DFT results

Calculations on C16H22N2O4S in P1, No. 1 with optB88-vdW yield a CBM effective mass of 2.16 mₑ.